Calculated properties

Crystal & Space group & System & Theory & Mean atomic volume [Å^3/atom] \\
\hline
NbAl & C2/m & - & MACE-MPA-0 (machine-learned potential) & 17.0 \\
Mn$_{2}$STe & Pm & +1.5% [100] uniaxial strain & DFT-PBE & 25.5 \\
La$_{2}$Ru$_{6}$InSi$_{3}$ & Pmm2 & +3% [001] uniaxial strain & DFT-PBEsol & 17.5 \\
WMoS2Se2 & P-6m2 & - & rev-vdW-DF2 & 19.2 \\